{"compound": "ZnO", "system": "Ni replacing Zn, defect density 1e20 cm-3, +1 charge state, 3 unpaired spins, electron-phonon scattering not included", "method": "PBEsol (partly with r2SCAN force constants) + T-matrix and Boltzmann transport", "remark": "the same calculation in r2SCAN missed its lab check on dopants that give free carriers; the defect's scattering is probably a little low; leaves out scattering by the defect's spin or reorientation; the longest shear waves are probably too slow", "defect contribution to the mean phonon scattering rate at 0.5 THz [ns⁻¹]": 0.0061, "defect contribution to the mean phonon scattering rate at 1 THz [ns⁻¹]": 0.081}
{"compound": "4H-SiC", "system": "Fe replacing C, 4H phase, quasicubic C site, +2 charge state, spin moment 2 μ_B, Fe displaced from the lattice site, without scattering by free carriers, defect density 1e20 cm⁻³", "method": "PBEsol (partly with r2SCAN force constants) + T-matrix and Boltzmann transport", "remark": "the same calculation in r2SCAN missed its lab check on dopants that give free carriers; the defect's scattering is probably a little low; leaves out scattering by the defect's spin or reorientation; from a small supercell, whose images affect the defect strongly; rough, as it relaxed to another structure than r2SCAN's; that move may be an artifact of one k-point; sensitive to a small gap between the defect's levels", "defect contribution to the mean phonon scattering rate at 2 THz [ns⁻¹]": 2.2, "defect contribution to the mean phonon scattering rate at 3 THz [ns⁻¹]": 64, "defect contribution to the mean phonon scattering rate at 4 THz [ns⁻¹]": 120, "defect contribution to the mean phonon scattering rate at 6 THz [ns⁻¹]": 240, "defect contribution to the mean phonon scattering rate at 8 THz [ns⁻¹]": 210, "defect contribution to the mean phonon scattering rate at 12 THz [ns⁻¹]": 190}
{"compound": "zinc-blende Ge0.5Si0.5", "space_group": "F-43m", "system": "Cr replacing Ge, ordered supercell, q = 0, 2 unpaired spins, defect density 1e20 cm⁻³", "method": "HSE06 (partly with r2SCAN force constants) + T-matrix and Boltzmann transport", "remark": "the same calculation in r2SCAN missed its lab check; leaves out scattering by the defect's spin or reorientation; from a small supercell, whose images affect the defect strongly; the real, disordered material conducts heat much less well", "defect contribution to the mean phonon scattering rate at 0.5 THz [ns⁻¹]": 0.033, "defect contribution to the mean phonon scattering rate at 1 THz [ns⁻¹]": 0.58, "defect contribution to the mean phonon scattering rate at 1.5 THz [ns⁻¹]": 3.6, "defect contribution to the mean phonon scattering rate at 2 THz [ns⁻¹]": 20, "defect contribution to the mean phonon scattering rate at 3 THz [ns⁻¹]": 96, "defect contribution to the mean phonon scattering rate at 4 THz [ns⁻¹]": 62}
{"compound": "β-Ga2O3", "space_group": "C2/m", "system": "Zn on Ga's site, tetrahedral Ga site, charge -1, no free-carrier scattering, 1e20 defects/cm³", "method": "HSE06 (partly with r2SCAN force constants) + T-matrix and Boltzmann transport", "remark": "the same calculation in r2SCAN missed its lab check on dopants that give free carriers; the defect's scattering is probably a little low; the longest shear waves are probably too slow", "defect contribution to the mean phonon scattering rate at 1 THz [ns⁻¹]": 0.084}
{"compound": "GaAs", "system": "P interstitial defect, defects of charge +1 at 1 × 10²⁰ cm⁻³, no scattering by free electrons or holes", "method": "HSE06 (partly with r2SCAN force constants) + T-matrix and Boltzmann transport", "remark": "the same calculation in r2SCAN missed its lab check on dopants that give free carriers; the defect's scattering is probably a little low; from a small supercell, whose images affect the defect strongly", "defect contribution to the mean phonon scattering rate at 0.5 THz [ns⁻¹]": 0.41, "defect contribution to the mean phonon scattering rate at 1 THz [ns⁻¹]": 18, "defect contribution to the mean phonon scattering rate at 1.5 THz [ns⁻¹]": 95, "defect contribution to the mean phonon scattering rate at 2 THz [ns⁻¹]": 78, "defect contribution to the mean phonon scattering rate at 3 THz [ns⁻¹]": 68, "defect contribution to the mean phonon scattering rate at 4 THz [ns⁻¹]": 46}
{"compound": "Ge", "system": "Si interstitial defect, defects of charge +2 at 1 × 10²⁰ cm⁻³, no scattering by free electrons or holes", "method": "r2SCAN + T-matrix and Boltzmann transport", "remark": "this method missed its lab check on dopants that give free carriers", "defect contribution to the mean phonon scattering rate at 0.5 THz [ns⁻¹]": 0.013, "defect contribution to the mean phonon scattering rate at 1 THz [ns⁻¹]": 0.24, "defect contribution to the mean phonon scattering rate at 1.5 THz [ns⁻¹]": 3.6, "defect contribution to the mean phonon scattering rate at 2 THz [ns⁻¹]": 73, "defect contribution to the mean phonon scattering rate at 3 THz [ns⁻¹]": 44, "defect contribution to the mean phonon scattering rate at 4 THz [ns⁻¹]": 130}
{"compound": "C", "space_group": "Fd-3m", "system": "N interstitial defect, defects of charge -1 at 1 × 10²⁰ cm⁻³, no scattering by free electrons or holes", "method": "PBEsol (partly with r2SCAN force constants) + T-matrix and Boltzmann transport", "remark": "the same calculation in r2SCAN missed its lab check on dopants that give free carriers; from a small supercell, whose images affect the defect strongly", "defect contribution to the mean phonon scattering rate at 4 THz [ns⁻¹]": 0.18, "defect contribution to the mean phonon scattering rate at 6 THz [ns⁻¹]": 1.1, "defect contribution to the mean phonon scattering rate at 8 THz [ns⁻¹]": 5.9, "defect contribution to the mean phonon scattering rate at 12 THz [ns⁻¹]": 62, "defect contribution to the mean phonon scattering rate at 16 THz [ns⁻¹]": 110, "defect contribution to the mean phonon scattering rate at 24 THz [ns⁻¹]": 89}
{"compound": "AlN", "system": "Pb replacing Al, defects of charge -1 at 1 × 10²⁰ cm⁻³, no scattering by free electrons or holes", "method": "PBEsol (partly with r2SCAN force constants) + T-matrix and Boltzmann transport", "remark": "the same calculation in r2SCAN missed its lab check on dopants that give free carriers; the defect's scattering is probably a little low", "defect contribution to the mean phonon scattering rate at 2 THz [ns⁻¹]": 590, "defect contribution to the mean phonon scattering rate at 3 THz [ns⁻¹]": 330, "defect contribution to the mean phonon scattering rate at 4 THz [ns⁻¹]": 87, "defect contribution to the mean phonon scattering rate at 6 THz [ns⁻¹]": 98, "defect contribution to the mean phonon scattering rate at 8 THz [ns⁻¹]": 130, "defect contribution to the mean phonon scattering rate at 12 THz [ns⁻¹]": 140}
{"compound": "GaInZnO4", "space_group": "R3m", "system": "Ca replacing Zn, ordered host, 1×10²⁰ defects per cm³ in charge state 0", "method": "PBEsol (partly with r2SCAN force constants) + T-matrix and Boltzmann transport", "remark": "the same calculation in r2SCAN missed its lab check; the real, disordered material conducts heat much less well", "defect contribution to the mean phonon scattering rate at 0.5 THz [ns⁻¹]": 0.026, "defect contribution to the mean phonon scattering rate at 1 THz [ns⁻¹]": 0.34, "defect contribution to the mean phonon scattering rate at 1.5 THz [ns⁻¹]": 2.4, "defect contribution to the mean phonon scattering rate at 2 THz [ns⁻¹]": 4.8, "defect contribution to the mean phonon scattering rate at 3 THz [ns⁻¹]": 31, "defect contribution to the mean phonon scattering rate at 4 THz [ns⁻¹]": 15}
{"compound": "BN", "space_group": "F-43m", "system": "Si replacing N, defects of charge -1 at 1 × 10²⁰ cm⁻³, no scattering by free electrons or holes", "method": "r2SCAN + T-matrix and Boltzmann transport", "remark": "this method missed its lab check on dopants that give free carriers; the defect's scattering is probably a little low", "defect contribution to the mean phonon scattering rate at 3 THz [ns⁻¹]": 0.070, "defect contribution to the mean phonon scattering rate at 4 THz [ns⁻¹]": 0.23, "defect contribution to the mean phonon scattering rate at 6 THz [ns⁻¹]": 1.4, "defect contribution to the mean phonon scattering rate at 8 THz [ns⁻¹]": 6.1, "defect contribution to the mean phonon scattering rate at 12 THz [ns⁻¹]": 130, "defect contribution to the mean phonon scattering rate at 16 THz [ns⁻¹]": 150}